First-principles data

formula  system  method  remark  energy change on moving the solute from its most stable site in bulk Ru to this site (negative if bound) [eV]
interstitial C at the asymmetric 22° grain boundary (10 -9 -1 7)/(5 -11 6 7) in hcp Ru  site ranked 63 of 101 from the most stable by a learned potential, 0.84 solute atoms per nm²  PBEsol  not checked against measurements  -0.43